Simulation summary

Al$_2$SiO$_5$-on-GaN heterostructure with (0001) substrate orientation, N atom (bonded to 1 Si at 1.78 Å and 3 Ga at 2.00 to 2.01 Å; bonded to the added Si; 1.5 Å into the GaN from the interface at the Ga face (0001) of GaN) at a Ga dangling bond (backed by three N) with Si in place of the Ga (charge +1; spin moment 1 μB; 1.0 Å into the GaN from the interface at the Ga face (0001) of GaN) in a stack by PBEsol ΔSCF on HSE06 geometries (remark: atoms' shifts narrowly missed their lab check; one small model of the interface) -> initial-state part of the N 1s shift (relative to the mean line inside the GaN without the defect) 0.81 eV, final-state (screening) part of the N 1s shift (relative to the mean line inside the GaN without the defect) 0.08 eV
silicon (100) surface (2×1) whose dimers each carry one hydrogen atom and one OH group, with all the groups on the same side of the row, N atom (in a molecule with no bond to the surface; bonded to N and C; accepting an H bond from O) of intact adsorbed benzotriazole, θ = 0.85 nm⁻² by r2SCAN ΔSCF on r2SCAN+rVV10 geometries (remark: not checked against measurements; the surface is metastable, as it has a lower form) -> initial-state part of the N 1s shift (relative to N bonded to N and C in gaseous benzotriazole) 1.09 eV
bare In$_{0.5}$Ga$_{0.5}$As (110) substrate, N atom (bonded to 2 C, and to Ga of the surface) of intact adsorbed pyridine, θ = 0.69 nm⁻² by r2SCAN ΔSCF on r2SCAN+rVV10 geometries (remark: not checked against measurements; the alloy is an ordered stand-in) -> initial-state part of the N 1s shift (relative to N bonded to 2 C in gaseous pyridine) 2.59 eV
SiO$_2$/GaN stack with interfaces on the polar GaN faces, N atom (bonded to 4 Ga at 1.87 to 1.98 Å; 2.0 Å from the defect's centre; 1.6 Å into the GaN from the interface at the Ga face (0001) of GaN) at a Ga dangling bond (backed by three N) (charge 0; spin moment 1 μB; 0.7 Å into the GaN from the interface at the Ga face (0001) of GaN) in a stack by PBEsol ΔSCF on HSE06 geometries (remark: atoms' shifts narrowly missed their lab check; one small model of the interface) -> initial-state part of the N 1s shift (relative to the same atom without the defect) 0.10 eV, final-state (screening) part of the N 1s shift (relative to the same atom without the defect) -0.14 eV